Compound	Symmetry	Case	Theory	Result
C<sub>2</sub>H<sub>6</sub>Cl<sub>5</sub>TaTe	Cmc2<sub>1</sub>	strained +3.6% in shear between [010] and [001]	vdW-DF3-opt2	theoretical band gap E<sub>g</sub> 1.8 eV
Ti<sub>2</sub>BN	Cmcm	-1.5% uniaxial deformation along [010]	PET-OMat-S (machine-learned potential)	average volume per atom 10 Å³/atom
CH<sub>6</sub>F<sub>6</sub>N<sub>3</sub>Bi	R-3m	-	r2SCAN+D3(BJ)	formation energy -1.2 eV per atom
Ni<sub>3</sub>Co<sub>3</sub>Ga<sub>2</sub>	Pmmm	+3.6% (001) biaxial strain	GGA-PBEsol	near-Fermi-level density of states (DOS, window half-width ≈ 0.2 eV) 1.171 states/eV per atom; spin polarization around the Fermi energy -75.94 %; maximum local spin moment 1.438 μ_B; strain-induced change in total energy 14.47 meV/atom; ⟨σ<sub>∥</sub>⟩ (tension positive) 5.327 GPa
FeGaSi<sub>2</sub>	Cmcm	-	PBEsol+DMFT	theoretical band gap E<sub>g</sub> 0.0 eV
cubic DyLi₂Pb	Fm3̄m, cubic	at the lattice parameters of DyPd₂Pb	GGA-PBEsol	elastic stiffness constant C<sub>44</sub> 35.45 GPa; maximum local spin moment 4.517 μ_B; Poisson's ratio ν<sub>H</sub> in the Hill approximation 0.203; speed of sound (longitudinal, polycrystalline) 3.304 km s⁻¹; aggregate shear-wave velocity V<sub>S</sub> 2.017 km s⁻¹; elastic Debye temperature θ<sub>D</sub> 246.5 K
CdPtSn	F-43m	-	SCAN+rVV10	near-Fermi-level density of states (DOS, window half-width ≈ 0.2 eV) 0.376 states/eV per atom; average electron speed at the Fermi level 11.11 10⁵ m/s
ordered GaP<sub>0.5</sub>Sb<sub>0.5</sub>	Pmc2<sub>1</sub>	-	HSE	theoretical density 4.990 g cm⁻³; mean nearest-neighbour distance 2.443 Å; unit-cell parameter a 4.080 Å; unit-cell parameter b 7.083 Å; lattice parameter c 6.729 Å; mean bond length between the Ga site and its 4 nearest neighbours 2.513 Å
ordered Hg<sub>0.5</sub>Mg<sub>0.5</sub>Se<sub>0.5</sub>Te<sub>0.5</sub>	R3m	-	PET-OMat-S (machine-learned potential)	minimum optical phonon frequency ω<sub>min</sub> at the Γ point (imaginary modes negative) 24.34 cm⁻¹
GaAlSTeSe	P1	-1.5% (100) biaxial strain	vdW-DF3-opt2	conduction-band effective mass 0.26 m0
Sr2HfRhO6	Fm-3m	at 10 GPa	GGA-PBEsol	average volume per atom 12 Å³/atom
MnFe<sub>4</sub>Pt<sub>2</sub>Ni	P2/m	Pmmm site ordering	r²SCAN	unit-cell parameter a 3.742 Å; unit-cell parameter b 7.391 Å; lattice parameter c 3.808 Å; theoretical density 11.46 g cm⁻³; mean nearest-neighbour distance 2.597 Å